Simulation summary

1. monoclinic RbKSe5(010) surface (Cm), thickness t = 12.6 Å: GGA-PBEsol surface energy 0.27 J/m²
2. orthorhombic ZrNiGe(010) surface (Pnma), thickness t = 7.7 Å: HSE (remark: doubtful: it includes the strain energy of another functional's geometry) surface energy 2.29 J/m²
3. tetragonal Fe4CoAl(110) surface (P4/mmm), thickness t = 7.9 Å: r²SCAN+rVV10 (remark: doubtful: it includes the strain energy of another functional's geometry) surface energy 2.50 J/m²
4. orthorhombic ZrMoSi(010) surface (Pnma), thickness t = 5.2 Å: mBEEF (remark: doubtful: it includes the strain energy of another functional's geometry) surface energy 2.55 J/m²
5. orthorhombic gallium orthotantalate(100) surface (Pna2_1), thickness t = 8.4 Å: TM (remark: doubtful: it includes the strain energy of another functional's geometry) surface energy 1.24 J/m²
6. monoclinic Sc8PdCu2(110) surface (C2/m), thickness t = 8.9 Å: HSE (remark: doubtful: it includes the strain energy of another functional's geometry) surface energy 1.54 J/m²
7. orthorhombic LiHTe(110) surface (Pmc2_1), thickness t = 3.7 Å: GGA-PBEsol surface energy 0.18 J/m²
8. HfZrCN (P3m1), (11-20) surface, 4.8 Å film: HSEsol (remark: doubtful: it includes the strain energy of another functional's geometry) surface energy 3.21 J/m²
9. Pd7InSb2As2 (C2/m), (001) surface, 15.1 Å film: HSE (remark: doubtful: it includes the strain energy of another functional's geometry) surface energy 1.29 J/m²
10. tetragonal Hf2CN(100) surface (P4/nmm), thickness t = 8.0 Å: PET-OMAD-S (machine-learned potential) surface energy 3.32 J/m²
11. tetragonal CdSn3Se4(110) surface (P4/mmm), thickness t = 14.7 Å: r²SCAN surface energy 0.20 J/m²
12. hexagonal Fe3As(0001) surface (P6_3/mmc), thickness t = 10.5 Å: BEEF-vdW (remark: doubtful: it includes the strain energy of another functional's geometry) surface energy 1.35 J/m²
13. monoclinic NaAlSe2(001) surface (C2/m), thickness t = 16.9 Å: optB88-vdW (remark: doubtful: it includes the strain energy of another functional's geometry) surface energy 0.51 J/m²
14. tetragonal Ir4CuGa3(100) surface (I4/mmm), thickness t = 8.5 Å: PET-OMat-S (machine-learned potential) surface energy 1.59 J/m²
15. monoclinic Ba4AgGe(001) surface (C2/c), thickness t = 6.2 Å: r²SCAN surface energy 0.26 J/m²
16. WSiC2 (R3m), (11-20) surface, 4.6 Å film: GGA-PBEsol surface energy 2.16 J/m²
17. Si7C (I-42m), (100) surface, 12.9 Å film: MACE-MPA-0 (machine-learned potential) surface energy 1.37 J/m²
18. tetragonal ZrCoSi(100) surface (P4/nmm), thickness t = 9.3 Å: r²SCAN surface energy 2.44 J/m²
19. La2RuSi (R3m), (11-20) surface, 6.3 Å film: GGA-PBEsol surface energy 1.07 J/m²
20. monoclinic CrPtNi3(100) surface (C2/m), thickness t = 19.0 Å: HSE (remark: doubtful: it includes the strain energy of another functional's geometry) surface energy 1.91 J/m²
21. hexagonal La3NiIn3Ge2(10-10) surface (P-62m), thickness t = 19.4 Å: MACE-MPA-0 (machine-learned potential) surface energy 0.75 J/m²
22. triclinic Ag4Cu5(001) surface (P-1), thickness t = 17.5 Å: r²SCAN surface energy 1.16 J/m²
23. monoclinic YNiF5(110) surface (C2/c), thickness t = 10.1 Å: r²SCAN (remark: not the ground state) surface energy 0.86 J/m²
24. orthorhombic AgHgSI(010) surface (P2_12_12_1), thickness t = 3.8 Å: PET-OMat-S (machine-learned potential) surface energy 0.06 J/m²
25. rhombohedral Bi2AsTe(10-10) surface (R-3m), thickness t = 7.8 Å: r²SCAN surface energy 0.30 J/m²
26. orthorhombic Pd2Al(001) surface (Pnma), thickness t = 15.6 Å: GGA-PBEsol surface energy 1.91 J/m²
27. tetragonal Sc3Pd2Cu(110) surface (P4/mmm), thickness t = 9.2 Å: r²SCAN surface energy 1.32 J/m²
28. MgAgP (F-43m), (110) surface, 6.4 Å film: GGA-PBEsol surface energy 0.82 J/m²
29. tetragonal Hf3Co2Cu(110) surface (P4/mmm), thickness t = 6.7 Å: HSE (remark: doubtful: it includes the strain energy of another functional's geometry) surface energy 1.69 J/m²
30. monoclinic MnPd10(001) surface (C2/m), thickness t = 17.7 Å: PET-OMat-S (machine-learned potential) surface energy 1.60 J/m²
31. rhombohedral Co3Ga2Al2(0001) surface (R-3m), thickness t = 12.8 Å: GGA-PBEsol surface energy 1.58 J/m²
32. pyrite-type PbO2 (Pa-3), (001) surface, 8.1 Å film: MACE-MPA-0 (machine-learned potential) surface energy 0.85 J/m²